amorphous In-Zn-O with In:Zn = 2:1, Zn atom (with a share of the trapped electrons; neighbours O at 1.96, 1.98 and 2.07 Å; nearest metal In at 2.62 Å; 3.88 Å from the defect) at interstitial H (charge -1; as a hydroxyl; nearest metals Zn at 2.5 Å, In at 2.6 Å, In at 2.6 Å, Zn at 2.7 Å and In at 2.9 Å)
functional: DFT (r2SCAN)
remark: not checked against measurements; a learned potential made the glass; it may ionize in a larger cell; metals trap two of the electrons, and in HSE06 such forms are almost never as stable as charge +1; includes a lasting rearrangement of the glass; without the cell's charged background, about 0.2 eV higher per unit of positive charge; with the core hole its sign may differ
ΔEB(Zn 1s, initial state) with respect to the pristine-film Zn average: 0.65 eV
initial-state Zn 1s core-level binding energy shift relative to the same atom in the defect-free structure: 0.87 eV

am-Ga2O3, O atom (bonded to 3 Ga; 3.53 Å from the defect) at interstitial H (charge -1; as H on metal; nearest metals Ga at 1.7 Å, Ga at 1.9 Å, Ga at 2.8 Å, Ga at 3.2 Å and Ga at 3.3 Å)
functional: DFT (r2SCAN)
remark: such values missed their lab check; a learned potential made the glass; usually not the lowest form at this charge
nuclear quadrupole coupling constant C_Q of ¹⁷O: 6.30 MHz
electric-field-gradient (EFG) asymmetry η: 0.25

2H-MoS2 (P6_3/mmc), missing S atom paired with Ti incorporated on the Mo sublattice, 2H polytype, at the measured lattice, charge 0, atom: S with 2 Mo at 2.31 to 2.32 Å and 1 Ti at 2.32 Å, 2.3 Å from the defect
functional: DFT (r2SCAN)
remark: the ground state's spin is unsure
ground-state Bader charge of S: -0.80 e

Ga vacancy near the interface between Al2SiO5 and GaN(0001), 4.1 Å into the GaN from interface 2 (N-face (000-1) GaN against Al2SiO5), site bonded to 4 N
functional: hybrid DFT (HSE06)
remark: one site in one model; the defect moves or rebonds away from this site; includes a wider rearrangement of the stack; not converged with the cell's size; an unsure charge correction; this method missed its lab check
thermodynamic charge transition level ε(+4/+3) referenced to the GaN valence band maximum: 0.50 eV
trap depth below the GaN conduction band edge, +4/+3 transition: 2.71 eV
trap energy ET − EV for the +4/+3 transition, with respect to the a-Al2SiO5 valence band: 1.45 eV
energy from the +4/+3 transition level up to the amorphous Al2SiO5 CBM: 4.27 eV

added Re atom in a-Ti38B25N37, seeded in the largest open-volume sites and relaxed, site-averaged
functional: DFT (r2SCAN)
remark: a learned potential made the glass
Re Bader charge at the local minimum: 0.27 e
volume of the Bader basin of Re at its resting site: 16.9 Å³
magnetic moment of Re at its equilibrium site: 0 μB
nearest-neighbor distance of Re in the relaxed structure: 2.07 Å

gaseous Ga(NH2)(NHtBu)2, name: amidobis(tert-butylamido)gallium
functional: ωB97M-V//ωB97X-D3(BJ)
remark: not checked against measurements; the ion is at best metastable
electron affinity (adiabatic): -0.11 eV
anion VDE: 1.06 eV

bare TiN(100) surface, reaction SiH2Cl2 → SiH2Cl* + Cl* (dissociative adsorption), A = 1.16 nm² per surface cell
functional: transition-state theory on r²SCAN+rVV10
remark: this method missed its lab check on barriers; its electronic state is in doubt
log k (base 10, s⁻¹) referenced to the adsorbed state, T = 100 °C: 8.5
log k (base 10, s⁻¹) referenced to the adsorbed state, T = 200 °C: 9.6
log k (base 10, s⁻¹) referenced to the adsorbed state, T = 300 °C: 10.3
log k (base 10, s⁻¹) referenced to the adsorbed state, T = 400 °C: 10.8

Fd-3m diamond doped to a level of 2.8×10²¹/cm³ by replacing 1.56% of its C with In, neutral dopants in a periodic supercell, undoped r2SCAN lattice parameters, without SOC
functional: DFT (r2SCAN)
remark: not checked against measurements
magnetic moment per impurity atom: 0.98 μB
local magnetic moment of In: 0.17 μB
local magnetic moment on the neighbors of In: 0.36 μB

surface reaction TaI(a) → Ta(a) + I(a) over Al-terminated Al3Ta(110) precovered by Al at 17.2 per nm², in-plane cell area 1.4 nm²
functional: harmonic transition-state theory on rev-vdW-DF2
remark: this method missed its lab check on clean surfaces' barriers; the surface itself rearranges; an adsorbed state may be short-lived; the barrier may be far too high, as the path may not begin at the reactant's lowest pose; only an estimate, as no saddle converged
lg(k_fwd/s⁻¹) at 200 °C: 4.8
lg(k_fwd/s⁻¹) at 300 °C: 6.3
lg(k_fwd/s⁻¹) at 400 °C: 7.4

hydroxylated α-cristobalite SiO2(101) (single silanols, 4.9 OH/nm²), band of the bend of OH bonded to Si (mixed with the Si-O stretch of OH bonded to Si; motion of the slab's own bonds; the lower in wavenumber of 2 such; 2 modes per cell) at the reacting site after the step O-SiMe3* + MoO2Cl2 → O-MoO2Cl* + SiMe3Cl (earlier: SiMe3(NMe2) binds at O-H and loses NMe2 as HNMe2), in-plane cell area of 1.6 nm²
functional: r²SCAN+rVV10
remark: not checked against measurements; the product may have lower forms; less sure, as it couples to atoms that were held
per-cell infrared absorption intensity for light polarized normal to the surface: 54 km/mol

gas-phase dissociation SbMe2(NiPr2)⁺ → SbMe(NiPr2)⁺ + CH3
functional: ωB97M-V//ωB97X-D3(BJ)
remark: not checked against measurements; the ion is at best metastable
ΔE_diss(0 K): 1.67 eV

diamond-cubic Ge (Fd-3m), vacancy of Ge next to interstitial F, net spin 2 μB at charge -1 and 1 μB at charge -2
functional: hybrid DFT (HSE06)
remark: the spin is unsure; a lower electronic state was found; from an extrapolated curve; such barriers missed their lab check, and real ones can be far lower
height of the crossing point above the initial-state minimum in the configuration coordinate diagram, electron capture at q = -1: 0.01 eV
Marcus-theory energy barrier to electron capture, initial charge -1: 0.01 eV
ΔEb for h⁺ capture (Marcus), initial charge state -2: 0.22 eV